First-principles data

| Compound | Symmetry | Functional | Result |
|---|---|---|---|
| rhombohedral La2CF | R3m | r2SCAN | VLT (10 nm film) 51 %; width of the hyperbolic region 0.48 eV; mean imaginary dielectric constant ε₂ due to interband transitions at wavelengths of 800 to 2500 nm 3.4 |
| tetragonal Ni3CoLa2Ge4 | P-4m2 | r2SCAN | resistivity–mean free path product along the worst axis 36.5 ×10⁻¹⁶ Ω m² |
| rhombohedral PaMn2AgO6 | R3 | r2SCAN+U | Ag 4d electron count per atom (filled states) 9.9; DOS-weighted average of E − E_VBM over occupied Ag 4d states -1.71 eV; Mn 3d electron count per atom (filled states) 4.9; DOS-weighted average of E − E_VBM over occupied Mn 3d states -3.84 eV; Pa 6d electron count per atom (filled states) 1.6; DOS-weighted average of E − E_VBM over occupied Pa 6d states -4.76 eV |
| Mg5PdSn | P4/mmm | r2SCAN | unscreened Drude plasma energy 5.26 eV; minimum principal-axis bare plasma energy ħω_p,min 5.11 eV; lowest plasmon frequency 12.30 eV; −ε_1/ε_2 at 633 nm 0.00; α_s (opaque sample) 37 %; VLT (10 nm film) 22 % |
| monoclinic Hf2Se3 | Cc | r2SCAN | elastic stiffness C11 136 GPa; elastic stiffness C12 41.9 GPa; elastic stiffness C13 52.7 GPa; elastic stiffness C22 130 GPa; elastic stiffness C23 50.1 GPa; elastic stiffness C33 117 GPa |
| cubic MnBa4Sb3O12 | Im-3m | r2SCAN+U | V_zz(Ba) -2.06 ×10²¹ V/m²; asymmetry parameter of the electric field gradient at Ba 0.00; magnitude of e²qQ/h at the Ba site 11.8 MHz; maximum barium nuclear quadrupole resonance (NQR) frequency 5.88 MHz; V_zz(Sb) -18.8 ×10²¹ V/m²; asymmetry parameter of the electric field gradient at Sb 0.00 |
| monoclinic Pt4Ir2Rh3 | C2/m | r2SCAN | D(E_F) 1.46 per eV per atom |
| SrCoNpO5 | C2/c | HSE06 | maximum absolute local magnetic moment on Co (atomic-sphere integration) 2.47 μ_B; maximum absolute local magnetic moment on Np (atomic-sphere integration) 1.08 μ_B |